[PBE+D3] orthorhombic MgSiN2 (space group Pna21), (100) surface, slab thickness = 7.9 Å: valence band maximum below the vacuum level = 4.87 eV
[PW91] Sb2Se3, Ge substitutional on Sb (Ge(Sb)) (6-fold site) in a sheet, 4.17% Ge substitution: valence band maximum below the vacuum level = 5.11 eV
[GGA-PBEsol] rock-salt YN (space group Fm-3m), (001) surface, 7.3 Å film: valence band maximum below the vacuum level = 3.22 eV
[HSE06@PBE] GaAlS3 (space group Cc), (010) surface, slab thickness = 9.6 Å: valence band maximum below the vacuum level = 7.10 eV
[LDA] CaMgSi (space group Pnma), (001) surface, slab thickness = 8.2 Å: valence band maximum below the vacuum level = 2.86 eV
[SCAN] CdSbSe3, sheet: valence band maximum below the vacuum level = 5.97 eV
[HSE06@PBE] MgZnO2 (space group P3m1), (11-20) surface, slab thickness = 6.5 Å: valence band maximum below the vacuum level = 7.27 eV
[HSE06@PBE] monoclinic HfO2, (010) surface, slab thickness = 7.8 Å: valence band maximum below the vacuum level = 5.00 eV
[GGA-PBEsol] Ga2SeTe, sheet (remark: doubtful): valence band maximum below the vacuum level = 5.43 eV
[GGA-PBEsol] InSe, sheet: valence band maximum below the vacuum level = 6.02 eV
[GGA-PBEsol] Na2CdSnSe4 (space group C2/m), (010) surface, slab thickness = 6.0 Å: valence band maximum below the vacuum level = 4.51 eV
[r²SCAN] In2CO (space group R3m), (11-20) surface, slab thickness = 3.7 Å: valence band maximum below the vacuum level = 5.16 eV